{"compound": "BaCuTeO6", "space_group": "P312", "method": "GAM", "D(E) averaged from about 0.2 eV below to about 0.2 eV above E_F [states/eV per atom]": 0.656}
{"compound": "CdHgSSe", "space_group": "Ima2", "method": "PBE0", "computed VBM–CBM gap [eV]": 1.52}